Computed values

Within HSE06, a (010)-oriented Ta5Pt surface in No. 65 (t_film = 13.5 Å) is found to have an average DOS within approximately ±0.2 eV of the Fermi level of 0.792 states/eV per atom.
A slab model of the (100) surface of CaMgPd (thickness ~14 Å, Sn replacing the outermost Mg atoms) was studied in SG4 (remark: doubtful), where its average DOS within approximately ±0.2 eV of the Fermi level equals 0.469 states/eV per atom.
a (11-20)-oriented MgCd4Te5 surface in No. 160 (t_film = 6.9 Å) was studied in HSE06, where its calculated band-gap energy equals 2.4 eV.
Within HSE06, substitutional La on the W site (La_W) in monoclinic MgWO4 (1 out of 8) is found to have a unit-cell parameter a of 4.787 Å, a b-axis lattice constant of 5.769 Å, a c-axis lattice parameter of 4.989 Å, a ⟨d_NN⟩ (dopant site, 6-fold coordination) of 2.373 Å and a relative change in volume per atom of 5.078 %.
A neutral Al antisite on the Cu site (Al_Cu) in IrCu2Al9 in No. 123 (48-atom host supercell) was studied in LDA, where its average DOS within approximately ±0.4 eV of the Fermi level equals 0.352 states/eV per atom.
The (100) surface of U2Pt2In in P4/mbm (11.5 Å film) was studied in r2SCAN (remark: not the ground state), where its magnetic moment per atom equals 1.0 μ_B/atom.
A (010) film of CsRbTlBi (about 9 Å thick (on the ordered crystal's own axes), with Na for the outermost Rb) was studied in TM, where its electron affinity χ equals 2.0 eV.
The (10-11) surface of PtAu8Ag6 in R-3 (11.7 Å film) was studied in r2SCAN, where its WF equals 4.5 eV.
a (001)-oriented YNi4As2 surface in No. 136 (t_film = 9.3 Å) was studied in HSE06, where its WF equals 4.3 eV.
Within SG4, a (001)-oriented Nb2W surface in No. 139 (t_film = 4.9 Å) is found to have a WF of 3.5 eV.
Within PBEsol, a neutral Ge vacancy in GeSi5 in P63mc (48-atom cell, Ge-rich) (remark: doubtful: the cells may differ in a second way, such as a distortion that only some of them made, so their differences needn't come from the stated change) is found to have an E_f of 3.1 eV.
Within r2SCAN, the (101) surface of Cr2CoB2 in P4/mbm (9.1 Å film) is found to have a specific surface energy of 3.3 J m⁻².
Within rev-vdW-DF2, substitutional Zr on the Ta site (Zr_Ta) in TiTaCo2Al4 in No. 99 (1 out of 4) (remark: doubtful: it includes the strain energy of another functional's geometry) is found to have a ΔE_sub of -0.4 eV.
TiTaGe in No. 189 was studied in r2SCAN, where its E_f equals -0.5 eV per atom.
a (11-20)-oriented Si3CGe2 surface in No. 156 (t_film = 3.6 Å) was studied in r2SCAN, where its specific surface energy equals 0.6 J m⁻².
Ru9Ir7 in No. 156 was studied in SevenNet-0 (machine-learned potential), where its single-crystal elastic constant C44 equals 48.76 GPa and its Voigt-Reuss-Hill Poisson ratio ν_VRH equals 0.424.
CoPt3Se8 in R-3m was studied in TPSS, where its average DOS within approximately ±0.4 eV of the Fermi level equals 0.383 states/eV per atom.
Substitutional Si on the Bi site (Si_Bi) in GeBiTe3 in No. 11 (12.5% Si-doped) was studied in r2SCAN, where its average DOS within approximately ±0.4 eV of the Fermi level equals 0.459 states/eV per atom.
SrAg2Zn in No. 166 was studied in PBEsol, where its single-crystal elastic constant C13 equals 23.57 GPa, its single-crystal elastic constant C33 equals 57.89 GPa, its single-crystal elastic constant C44 equals 15.25 GPa, its Voigt-Reuss-Hill Poisson ratio ν_VRH equals 0.305, its aggregate compressional wave velocity V_P equals 3.377 km s⁻¹ and its polycrystalline transverse sound velocity equals 1.788 km s⁻¹.
Within r2SCAN, a (100)-oriented La2Cu2Ga surface in No. 71 (t_film = 6.4 Å) is found to have a specific surface energy of 1.0 J m⁻².
a (001)-oriented Ti4Ir3 surface in No. 2 (t_film = 11.7 Å) was studied in HSE06, where its WF equals 4.0 eV.
Substitutional Lu on the Sc site (Lu_Sc) in Sc2NO in No. 166 (1 out of 26) was studied in PBEsol, where its average DOS within approximately ±0.4 eV of the Fermi level equals 0.254 states/eV per atom.
Ga2Al3As5 in No. 5 was studied in r2SCAN, where its calculated largest E_g near the Fermi energy equals 1.797 eV and its calculated occupied-unoccupied gap equals 1.797 eV.
Within SevenNet-0 (machine-learned potential), CdZn2STe2 in No. 156 is found to have a lowest zone-center optical phonon frequency (negative if imaginary) of 34.26 1/cm.
a (010)-oriented KAuSe surface in No. 63 (t_film = 12.2 Å) was studied in PET-OMAD-S (machine-learned potential), where its specific surface energy equals 0.2 J m⁻².
Within rVV10, SnPtS3Se in No. 8 is found to have a volume per atom of 22 A^3/atom.
Within PET-OMAD-S (machine-learned potential), substitutional Br on the Te site (Br_Te) (next to 6 Sn) in PbSnSeTe in No. 166 (1 out of 8) is found to have a ΔE_sub of -0.4 eV.
A neutral As-on-Ti antisite in a sheet of Ti2SiAsTe2 (24-atom cell) was studied in LDA, where its average DOS within approximately ±0.4 eV of the Fermi level equals 0.384 states/eV per atom.
a (11-20)-oriented Ac2S2Te surface in No. 164 (t_film = 4.8 Å) was studied in r2SCAN, where its ionization energy equals 4.9 eV.
Ba2NiF6 in No. 164 was studied in PET-OMat-S (machine-learned potential), where its single-crystal elastic constant C44 equals 29.55 GPa, its Voigt-Reuss-Hill Poisson ratio ν_VRH equals 0.307, its aggregate compressional wave velocity V_P equals 4.485 km s⁻¹, its polycrystalline transverse sound velocity equals 2.366 km s⁻¹ and its Debye temperature from elastic constants equals 319.4 K.
Ga5N3Se2S in No. 25 was studied in r2SCAN, where its R(589 nm) equals 23.51 %, its 589 nm refractive index equals 2.855, its k at 589 nm equals 0.264, its 193 nm refractive index equals 2.619 and its k at 193 nm equals 2.050.
Substitutional Ta on the Ti site (Ta_Ti) (11-fold site) in Ti2Sn in No. 194 (1 out of 24) was studied in r2SCAN, where its unit-cell parameter a equals 4.741 Å, its c-axis lattice parameter equals 5.620 Å, its ⟨d_NN⟩ (dopant site, 11-fold coordination) equals 2.942 Å and its relative change in volume per atom equals 0.288 %.